formula; symmetry; method; minimum Mn–B interatomic distance [angstrom]; minimum Cr–Mn interatomic distance [angstrom]; minimum Mo–B interatomic distance [angstrom]
Mo2CrMn5B2; P4/mbm; DFT-r2SCAN; 2.11; 2.47; 2.52